Within GGA-PBEsol, calcium manganese fluoride (CaMnF4) [I4/mcm] (remark: doubtful) is found to have a direction-averaged hole mass m_h (harmonic mean) of 5.024 m₀. PaOBr3 [C2/m] (+3.6% shear strain between [100] and [010]) was studied in rVV10, where its direction-averaged hole mass m_h (harmonic mean) equals 1.985 m₀, its strain energy E_s equals 0.656 meV per atom and its shear stress σ_s equals 0.196 GPa.